First-principles data

DFT-PBEsol gives Mn<sub>2</sub>GaAlGe<sub>2</sub> [P4mm, No. 99] (under biaxial strain of -1.6% in the (110) plane) a lattice constant a of 3.870 Å, a lattice constant c of 5.700 Å, a density of 6.847 g/cm³, a mean distance to the nearest neighbour of 2.478 Å, a shortest distance from Ge to its first shell of neighbours of 2.468 Å and a longest distance from Ge to its first shell of neighbours of 2.777 Å. Experiment gives CoFe (phase not stated) a density of 8.3 g/cm³ (Permendur, nominal 50% Co). DFT-PBEsol gives CoFe [R-3m] a lattice constant a of 2.481 Å, a lattice constant c of 12.10 Å, a density of 8.866 g/cm³ and a mean distance to the nearest neighbour of 2.473 Å. DFT-PBE gives NaLiO<sub>8</sub>Cl<sub>2</sub> [Amm2, No. 38] (under biaxial strain of +1.2% in the (100) plane) a lattice constant a of 6.949 Å, a lattice constant b of 6.891 Å, a lattice constant c of 7.004 Å, a density of 2.266 g/cm³, a mean distance to the nearest neighbour of 1.594 Å and a shortest distance from Li to its first shell of neighbours of 2.219 Å. DFT (LDA) predicts that PtPdSi2 [Pmn21] (+0.8% biaxial strain in the (001) plane) has a lattice constant a of 3.555 Å, a lattice constant b of 5.586 Å, a lattice constant c of 5.909 Å, a density of 10.12 g/cm³, a mean distance to the nearest neighbour of 2.419 Å and a shortest distance from Pt to its first shell of neighbours of 2.426 Å. As measured, unstrained Ta5Ge3 (α, I4/mcm) has a = 6.599, c = 12.01 Å. DFT-PBE predicts that Ta<sub>5</sub>Ge<sub>3</sub> [I4/mcm, No. 140] (under biaxial strain of +0.75% in the (001) plane) has a lattice constant a of 6.716 Å, a lattice constant c of 12.03 Å, a density of 13.74 g/cm³, a mean distance to the nearest neighbour of 2.660 Å, a shortest distance from Ge to its first shell of neighbours of 2.599 Å and a longest distance from Ge to its first shell of neighbours of 3.008 Å. DFT-PBE predicts that MnFe<sub>3</sub> [P4/mmm, No. 123] (under biaxial strain of -1% in the (110) plane) has a lattice constant a of 4.028 Å, a lattice constant c of 2.774 Å, a density of 8.211 g/cm³, a mean distance to the nearest neighbour of 2.445 Å, a shortest distance from Fe to its first shell of neighbours of 2.445 Å and a longest distance from Fe to its first shell of neighbours of 2.445 Å. PBE+U gives LiLa4CoO8 [Cmmm] a lattice constant a of 5.326 Å, a lattice constant b of 12.99 Å and a lattice constant c of 5.331 Å. PBE+U gives FeHg<sub>3</sub>OF<sub>6</sub> [P6<sub>3</sub>mc, No. 186] a lattice constant a of 8.025 Å and a lattice constant c of 6.006 Å.